Task: estimate the MACE-MPA-0 (machine-learned potential) result for MgCdIn3AlO8 (space group R3m).
Answer: bulk modulus K 132 GPa

Task: estimate the DFT (PBEsol) result for KCuMnS2 (space group I-4m2).
Answer: bulk modulus K 40 GPa